C (Fd-3m), As on C's site next to interstitial H, charge 0, C3v symmetry
functional: PBEsol at r2SCAN's lattice
H–As bond length at the defect: 1.457 angstrom

GaAs, point defect Hᵢ, charge state +1, C_3v symmetry
functional: r2SCAN
length of the H–As bond at the defect center in a supercell of 64 lattice sites with single-k-point sampling: 1.533 angstrom
net integrated spin magnetization: 0 μ_B